Simulation summary

Within r2SCAN meta-GGA, KNaTa2O6 (#38) is found to have a calculated largest energy gap near the Fermi level of 2.763 eV and a calculated electronic gap between occupied and empty levels of 2.763 eV. The (110) surface of TiIr2In (#123) (10.5 Å thin film) was studied in DFT (PBEsol), where its work function Φ equals 4.6 eV. Sb substituting for Pd (site 2 of 2) in TiAl3-type Pd3In (I4/mmm) (16.7% Sb) was studied in r2SCAN+rVV10, where its electronic density of states near the Fermi level (within about 0.4 eV) equals 0.364 states/eV per atom. Within HSE06 hybrid DFT, the (110) surface of Rh3Pd (#123) (5.7 Å thin film) is found to have a work function Φ of 5.0 eV. Pt substituting for Ag (site 4 of 7) in Pd3Ag13 (Amm2) (1 in 26) was studied in r2SCAN meta-GGA, where its a equals 8.147 Å, its lattice constant b equals 8.014 Å, its c-axis length equals 8.174 Å, its doped-site bond distance d_avg, averaged over the 12 nearest neighbours equals 2.859 Å and its volume change per atom equals -0.423 %. A substitutional Pd impurity at the Zn site in Zn2SiO4 phase II (1 of 12 replaced) was studied in DD-PBE0, where its calculated largest energy gap near the Fermi level equals 4.562 eV, its calculated electronic gap between occupied and empty levels equals 4.562 eV, its total magnetization of the cell equals 2 μ_B and its largest local magnetic moment (spin contribution) equals 1.436 μ_B. As measured, undoped Zn2SiO4 (willemite, R-3) has a band gap of 5.4 eV. Within DFT (PBEsol), SrSnF6 (#225) is found to have an average electron effective mass of 0.73 m₀. CaScNi2Al4 (#38) was studied in HSE06 hybrid DFT (remark: doubtful: it includes the strain energy of another functional's geometry), where its heat of formation equals -0.6 eV per atom. Neutral Nb on the In site in Nb4InSiC2 (#187) (32-atom simulation cell) was studied in mBEEF, where its electronic density of states near the Fermi level (within about 0.4 eV) equals 0.428 states/eV per atom. A substitutional Pt impurity at the Ir site in SrCa2LaIr (#10) (1 of 6 replaced) was studied in HSE06 hybrid DFT (remark: doubtful: it includes the strain energy of another functional's geometry), where its substitution energy equals -1.2 eV. The (110) surface of LiMgPtSb (#216) (6.9 Å thin film) was studied in r2SCAN meta-GGA, where its electronic density of states near the Fermi level (within about 0.2 eV) equals 0.234 states/eV per atom. The (11-20) surface of KAuCl2 (#194) (9.9 Å thin film) was studied in DFT (PBEsol), where its CBM depth below vacuum equals 2.6 eV. HfNi2Te3 (#12) was studied in HSE06 hybrid DFT (remark: doubtful: it includes the strain energy of another functional's geometry), where its heat of formation equals -0.5 eV per atom. Within HSE06 hybrid DFT, the (110) surface of BaCa3Se4 (#123) (9.2 Å thin film) is found to have a calculated min. direct gap of 2.995 eV. Ti4Ru5Si (#123) was studied in PET-OMAD-S (machine-learned potential), where its second-order elastic constant C44 equals 94.11 GPa, its Hill-averaged Poisson ratio equals 0.278, its longitudinal acoustic velocity (polycrystalline average) equals 6.516 km s⁻¹, its transverse sound velocity v_t of the polycrystalline aggregate equals 3.616 km s⁻¹ and its Debye temperature derived from elastic moduli equals 501.1 K. Within r2SCAN meta-GGA, a substitutional W impurity at the Nb site in orthorhombic KNbO3 (1 of 6 replaced) (remark: doubtful) is found to have a substitution energy of 2.3 eV. Within PET-OMat-S (machine-learned potential), the (110) surface of CaAuInGa (#36) (4.2 Å thin film) is found to have a surface formation energy of 0.7 J m-2. Within r2SCAN+D4, the (11-20) surface of GaBNP (P3m1) (7.9 Å film) is found to have a calculated min. direct gap of 1.589 eV. Within MACE-MPA-0 (machine-learned potential), a neutral Si-on-Pt antisite (10-fold site) in Ca2Pt6Si3 (P31m) (33-atom cell, from the pure elements) is found to have a formation energy E_f of 0.3 eV. The (001) surface of Ta3GeSi5 (#5) (13.2 Å thin film) was studied in DFT (PBEsol), where its surface formation energy equals 2.6 J m-2. Within DFT (PBEsol), a substitutional Sc impurity at the Zr site in Tl2PbZrSe4 (#15) (1 of 4 replaced) is found to have a substitution energy of -0.1 eV. The (11-20) surface of RbAmO2F2 (#166) (8.5 Å thin film) was studied in HSE12s, where its largest local magnetic moment (spin contribution) equals 3.603 μ_B. Within HSE06 hybrid DFT, a substitutional Sn impurity at the In site in a sheet of InS (1 of 18 replaced) is found to have a CBM depth below vacuum of 4.5 eV. Within MACE-MPA-0 (machine-learned potential), ScFeSi (#139) (remark: without LO-TO splitting) is found to have a highest Γ-point phonon frequency of 338 1/cm.